Calculated properties

a substrate-free Hf₀.₅Zr₀.₅O₂ film with a thickness of 6 cation layers, cut parallel to the (100) plane of the polar Pca21 crystal (P ∥ c, alternating Hf/Zr planes, 1×2 supercell, unpassivated, 2 Lu_Hf + 1 V_O per 51 Å² cell, dopants in the topmost cation layer of the face with the lower pre-doping vacuum level) was studied in r2SCAN+rVV10 (remark: not checked against measurements; the doped film is only metastable), where its Lu doping energy relative to bixbyite Lu₂O₃ as reactant and monoclinic HfO₂ as product equals 0.201 eV per Lu and its change with doping in E_vac(high) − E_vac(low), with high and low denoting the faces as ranked before doping equals 0.68 eV.